Calculated properties

When rhombohedral Sr2MgV2O8 in R-3m is calculated with PBEsol+U, the theoretical VBM–CBM gap is 3.8 eV.

When Se replacing S (SeS) in hexagonal Y4SnN2S in P-6m2 (on 1 of 4 sublattice sites) is calculated with hybrid DFT (HSE06), the substitution energy E_sub is 0.6 eV.

We ran hybrid DFT (HSE06) on the rhombohedral Ba2PdAu6Si(11-20) surface in R-3m (9.9 Å thick film) (remark: doubtful: it includes the strain energy of another functional's geometry) and found that its γ_surf is 0.6 J/m2.

We ran DFT (r2SCAN) on tetragonal TaCo4Al3 in I4/mmm and found that its a-axis length is 4.101 Å, its unit-cell edge length c is 11.60 Å, its crystal density is 8.467 g/cm^3, its mean distance to the closest neighbouring atom is 2.494 Å and its shortest interatomic contact is 2.483 Å.

When the orthorhombic TaWMo2(010) surface in Imm2 (6.7 Å thick film) is calculated with DFT (PBEsol), the theoretical VBM–CBM gap is 0.0 eV.

We ran MS-PBEl on the tetragonal Hf2Ni2Au(100) surface in P4/mbm (10.4 Å thick film) and found that its WF is 3.6 eV.

When tetragonal LiAg2SbS4 in I-4 is calculated with DFT (r2SCAN), the theoretical widest DOS gap near the Fermi level E_F is 1.161 eV and the theoretical energy of the lowest unoccupied state relative to the highest occupied state is 1.161 eV.

When Zr5TaAsN5 in P1 (far pair) is calculated with optB86b-vdW, the DOS near E_F (about ±0.4 eV) is 0.374 states/eV per atom.

When the tetragonal Co2Ni(001) surface in I4_1/amd (10.3 Å thick film) is calculated with BEEF-vdW, the WF is 4.9 eV.

We ran DFT-LDA on a neutral S-on-Te antisite (site 4 of 4) in a sheet of Ga6Te4SeS (60-atom cell, from the pure elements) (remark: doubtful: it includes the strain energy of another functional's geometry) and found that its energy of formation is -0.7 eV.

When the tetragonal Zr4Al(001) surface in I4/m (4.2 Å thick film) is calculated with hybrid DFT (HSE06), the DOS near E_F (about ±0.2 eV) is 1.035 states/eV per atom.

We ran hybrid DFT (HSE06) on the trigonal Sr2CN2F2(11-20) surface in P-3m1 (8.0 Å thick film) and found that its VBM depth below vacuum is 4.8 eV.

We ran DFT (r2SCAN) on Lu replacing Y (LuY) (6-fold site) in orthorhombic Y3RuO7 in C222_1 (on 1 of 12 sublattice sites) (remark: not the ground state) and found that its substitution energy E_sub is 0.3 eV.

Experimentally, RbBr (Fm-3m) has a cohesive energy of 140.8 kcal/mol. We ran AFQMC on RbBr in R3m and found that its E_coh is 3.073 eV atom⁻¹.

We ran DFT (r2SCAN) on the orthorhombic Zr2ZnSi(010) surface in Amm2 (9.5 Å thick film) and found that its WF is 3.8 eV.

When the tetragonal Sr2AgGa(110) surface in P4/mmm (8.1 Å thick film) is calculated with DFT (r2SCAN), the mean distance to the closest neighbouring atom is 3.290 Å, the vertical distance between the film's topmost and bottommost nuclei is 5.585 Å and the shortest interatomic contact is 3.203 Å.

When orthorhombic ordered ScGa2.5Al0.5 in Pbam is calculated with DFT (PBEsol), the DOS near E_F (about ±0.4 eV) is 0.366 states/eV per atom.

We ran PET-OMAD-S (machine-learned potential) on trigonal TaNbC in P3m1 and found that its Voigt–Reuss–Hill shear modulus is 89.11 GPa, its polycrystalline Young's modulus (Hill) is 234.2 GPa, its elastic modulus C11 is 384.8 GPa, its elastic modulus C12 is 109.5 GPa, its elastic modulus C13 is 132.0 GPa and its elastic modulus C33 is 372.9 GPa.

When TaS2 in R-3m is calculated with HSE06+D3(BJ), the DOS near E_F (about ±0.4 eV) is 0.346 states/eV per atom.

When Sn replacing Zr (SnZr) (site 4 of 4) in trigonal Zr5Te6 in P-3m1 (on 1 of 15 sublattice sites) is calculated with DFT (PBEsol), the substitution energy E_sub is 2.4 eV.

When Zn2SiO4 (R-3) is measured, the formation enthalpy is -1636.7 kJ/mol, or -2.4233 eV/atom (298 K). When modified spinel Zn2SiO4 is calculated with r2SCAN+rVV10 (remark: doubtful: it includes the strain energy of another functional's geometry), the formation energy from the elements is -2.2 eV atom⁻¹.

When monoclinic Pt2Co3Ni2Al7 in P2/m is calculated with TPSS (remark: doubtful: it includes the strain energy of another functional's geometry), the formation energy from the elements is -0.7 eV atom⁻¹.

We ran DFT (r2SCAN) on a neutral Sn interstitial in AuCu6Sn5 in P-6m2 (36-atom cell) and found that its DOS near E_F (about ±0.4 eV) is 0.317 states/eV per atom.

We ran optPBE-vdW on Na replacing Al (NaAl) in tetragonal Pt2CuAl in P4/mmm (on 1 of 8 sublattice sites) and found that its substitution energy E_sub is 2.0 eV.

We ran DFT (r2SCAN) on MgPb3S4 in R-3m and found that its hole conductivity effective mass (directional harmonic mean) is 0.214 m_0.

When the orthorhombic TaNb2Mo3(010) surface in Amm2 (9.6 Å thick film) is calculated with MS-B86bl (remark: doubtful: it includes the strain energy of another functional's geometry), the γ_surf is 3.2 J/m2.

When the orthorhombic MgVO3(110) surface in Cmcm (14.0 Å thick film) is calculated with N12-SX, the conduction band minimum below the vacuum level is 2.1 eV.

We ran DFT (r2SCAN) on the orthorhombic Ca2NiCuSn4(110) surface in Amm2 (7.8 Å thick film) and found that its γ_surf is 0.8 J/m2.

When Y replacing Ru (YRu) in K2NiF4-type Sr2RuO4 (on 1 of 5 sublattice sites) is calculated with hybrid DFT (HSE06), the DOS near E_F (about ±0.4 eV) is 0.246 states/eV per atom.

We ran DFT-LDA on the tetragonal HfGaAl(001) surface in P4/nmm (20.9 Å thick film) and found that its DOS near E_F (about ±0.2 eV) is 0.495 states/eV per atom.

When orthorhombic ZrRh8Sb2 in Immm is calculated with DFT (PBEsol), the DOS near E_F (about ±0.4 eV) is 0.801 states/eV per atom, the Voigt–Reuss–Hill shear modulus is 79.47 GPa, the polycrystalline Young's modulus (Hill) is 210.9 GPa, the ν_H is 0.327, the longitudinal sound velocity v_l (polycrystalline) is 5.282 km s⁻¹ and the transverse wave speed c_T in a polycrystalline solid is 2.678 km s⁻¹.

When monoclinic Zn2CdBeS2Te2 in Pm is calculated with DFT (PBEsol), the cell volume per atom is 23 Å^3/atom.